Simulation summary

NaBa2Cd2Bi4 (Cmce, #64) was studied in r2SCAN+rVV10, where its ρ_calc equals 7.80 g/cm^3, its energy above the lowest-energy combination of other phases equals 33 meV/atom, its cohesion energy equals 2.68 eV per atom and its Fermi-level density of states equals 0.62 per eV per atom.